DFT results

We ran r2SCAN on orthorhombic FrPbBi (No. 44) and found that its electron effective mass is 0.24 m_e.
We ran r²SCAN+rVV10 on CsPbAs (R3m) and found that its electron effective mass is 0.50 m_e.